Computed values

Task: estimate the HSE06+D3 result for tetragonal silver metaborate [I-42d].
Answer: calculated smallest valence-to-conduction band separation at the same k-point 3.39 eV, calculated band gap in the presence of spin-orbit coupling 2.86 eV, mass per unit volume 6.95 g cm⁻³ and energy relative to the most stable decomposition products 120 meV per atom

Q: What does HSE06+D3 give for monoclinic AsCs2Se2 [C2/m]?
A: The calculated smallest valence-to-conduction band separation at the same k-point is 2.28 eV and the mass per unit volume is 4.51 g cm⁻³.

Task: estimate the HSE06 hybrid DFT result for MgSc4Al6O16 [Cm].
Answer: calculated smallest valence-to-conduction band separation at the same k-point 6.16 eV

Q: What does HSE06 hybrid DFT give for monoclinic GaInO13Sn4Zr [C2/m]?
A: The calculated smallest valence-to-conduction band separation at the same k-point is 3.40 eV, the calculated band gap in the presence of spin-orbit coupling is 3.40 eV, the mass per unit volume is 6.31 g cm⁻³ and the energy relative to the most stable decomposition products is 36 meV per atom.

Q: What does HSE06 hybrid DFT give for Ga2Ge2O7 [C2/c]?
A: The calculated smallest valence-to-conduction band separation at the same k-point is 4.79 eV and the calculated band gap in the presence of spin-orbit coupling is 4.79 eV.

Task: estimate the HSE06 hybrid DFT result for tetragonal Ag2HgO4Si [I-4].
Answer: calculated smallest valence-to-conduction band separation at the same k-point 1.49 eV and calculated band gap in the presence of spin-orbit coupling 0.92 eV

Q: What does HSE06 hybrid DFT give for orthorhombic CrRb3Se4 [Pnma]?
A: The calculated smallest valence-to-conduction band separation at the same k-point is 0.84 eV.

Task: estimate the HSE06 hybrid DFT result for orthorhombic rubidium orthovanadate [Pnma].
Answer: calculated smallest valence-to-conduction band separation at the same k-point 5.52 eV and calculated band gap in the presence of spin-orbit coupling 5.50 eV

Task: estimate the HSE06 hybrid DFT result for trigonal O9Ta2Zn4 [P-3c1].
Answer: calculated smallest valence-to-conduction band separation at the same k-point 4.87 eV and calculated band gap in the presence of spin-orbit coupling 4.77 eV

Task: estimate the HSE06 hybrid DFT result for LiMg2AgAs2 [I-42d].
Answer: calculated smallest valence-to-conduction band separation at the same k-point 1.36 eV and calculated band gap in the presence of spin-orbit coupling 1.28 eV

Task: estimate the HSE06 hybrid DFT result for trigonal O6Tl2W [P321].
Answer: calculated smallest valence-to-conduction band separation at the same k-point 2.50 eV and calculated band gap in the presence of spin-orbit coupling 2.50 eV

Task: estimate the HSE06 hybrid DFT result for monoclinic ordered Ba0.5Ca0.5O2 [C2/m].
Answer: calculated smallest valence-to-conduction band separation at the same k-point 4.11 eV, calculated band gap in the presence of spin-orbit coupling 4.08 eV, mass per unit volume 4.64 g cm⁻³ and energy relative to the most stable decomposition products 82 meV per atom